{"compound": "Ag on one Si site 4.5 Å below the Si-terminated hexagonal MoSi₂(101̄1) surface", "method": "rev-vdW-DF2", "height of Ag above the clean surface's top atoms [Å]": -4.53, "displacement of Ag from the lattice site [Å]": 0.03, "distance from Ag to the nearest Si [Å]": 2.55, "distance from Ag to the nearest Mo [Å]": 2.68, "Bader charge of Ag [e]": -0.46, "largest displacement of a host atom [Å]": 0.17}